Y2ZnAl in Amm2 | r²SCAN | crystallographic density Dx 4.639 g cm⁻³ | mean nearest-neighbor separation 2.878 angstrom | cell parameter a 4.390 angstrom | unit-cell edge length b 3.851 angstrom | c-axis length 11.44 angstrom | minimum distance from Zn to any other atom 2.691 angstrom
AgCuGa2 in I4/mmm | r²SCAN | crystallographic density Dx 8.450 g cm⁻³ | mean nearest-neighbor separation 2.764 angstrom | cell parameter a 3.909 angstrom | c-axis length 7.997 angstrom | average nearest-neighbor distance at the 12-coordinate Ga site 2.785 angstrom
Mo2RhCu in P4/mmm | r²SCAN | crystallographic density Dx 10.55 g cm⁻³ | mean nearest-neighbor separation 2.661 angstrom | cell parameter a 3.763 angstrom | c-axis length 3.981 angstrom | average nearest-neighbor distance at the 12-coordinate Cu site 2.713 angstrom
FrAg3S2 in P-3m1 | r²SCAN | crystallographic density Dx 5.204 g cm⁻³ | mean nearest-neighbor separation 2.613 angstrom | cell parameter a 5.929 angstrom | c-axis length 6.402 angstrom | average nearest-neighbor distance at the 2-coordinate Ag site 2.385 angstrom
YInS2 in P63/mmc | HSE06 | crystallographic density Dx 4.320 g cm⁻³ | mean nearest-neighbor separation 2.863 angstrom | cell parameter a 3.973 angstrom | c-axis length 15.06 angstrom | average nearest-neighbor distance at the 6-coordinate Y site 2.744 angstrom
PtIrSi in P4/nmm | r²SCAN | crystallographic density Dx 15.41 g cm⁻³ | mean nearest-neighbor separation 2.309 angstrom | cell parameter a 3.856 angstrom | c-axis length 6.019 angstrom | average nearest-neighbor distance at the 12-coordinate Ir site 2.716 angstrom
PtNiGe in P4/nmm | r²SCAN | crystallographic density Dx 13.31 g cm⁻³ | mean nearest-neighbor separation 2.391 angstrom | cell parameter a 3.641 angstrom | c-axis length 6.145 angstrom | average nearest-neighbor distance at the 13-coordinate Pt site 2.843 angstrom
Nb2V2Au3 in P3m1 | r²SCAN (remark: not the ground state; doubtful: two programs disagree under PBEsol) | crystallographic density Dx 12.16 g cm⁻³
LuAlO3 in P21/m | r²SCAN | crystallographic density Dx 6.550 g cm⁻³ | mean nearest-neighbor separation 1.904 angstrom | cell parameter a 5.372 angstrom | unit-cell edge length b 3.377 angstrom | c-axis length 7.317 angstrom | β angle of the conventional unit cell 107.3 °; vs expt.: LuAlO3 (perovskite, Pnma): density 8.34 g/cm³ (single crystal)
IrPtSn4 in P4/mmm | r²SCAN | crystallographic density Dx 10.85 g cm⁻³ | mean nearest-neighbor separation 2.767 angstrom | avg. distance from Pt to its 8 NNs 2.794 angstrom | avg. distance from Ir to its 8 NNs 2.762 angstrom
TiAuB in Cmcm | r²SCAN | crystallographic density Dx 11.23 g cm⁻³ | mean nearest-neighbor separation 2.155 angstrom | cell parameter a 3.362 angstrom | unit-cell edge length b 14.54 angstrom | c-axis length 3.092 angstrom | average nearest-neighbor distance at the 10-coordinate Au site 2.797 angstrom
Rb4ZnAs2 in R-3m | r²SCAN | crystallographic density Dx 3.226 g cm⁻³ | mean nearest-neighbor separation 3.003 angstrom | cell parameter a 5.998 angstrom | c-axis length 27.61 angstrom | average distance from the Rb site to its first coordination shell 3.860 angstrom
Sr2Au3Ge in R-3m | PBEsol | crystallographic density Dx 10.58 g cm⁻³ | mean nearest-neighbor separation 2.963 angstrom | cell parameter a 5.802 angstrom | c-axis length 13.54 angstrom | average nearest-neighbor distance at the 12-coordinate Au site 3.102 angstrom
MgCdGe2P3As in P1 | HSE06 | crystallographic density Dx 4.079 g cm⁻³ | mean nearest-neighbor separation 2.400 angstrom | cell parameter a 5.789 angstrom | unit-cell edge length b 5.834 angstrom | c-axis length 6.780 angstrom | avg. distance from Cd to its 4 NNs 2.593 angstrom
Bi7Sb in R3m | PBEsol | crystallographic density Dx 9.637 g cm⁻³ | mean nearest-neighbor separation 3.038 angstrom | cell parameter a 8.993 angstrom | c-axis length 11.70 angstrom | avg. distance from Bi to its 6 NNs 3.258 angstrom | avg. distance from Sb to its 6 NNs 3.258 angstrom
potassium hexafluorotantalate(V) (KTaF6) in Fm-3m | HSE06 | crystallographic density Dx 2.905 g cm⁻³ | mean nearest-neighbor separation 2.002 angstrom | cell parameter a 9.141 angstrom | average nearest-neighbor distance at the 6-coordinate K site 2.663 angstrom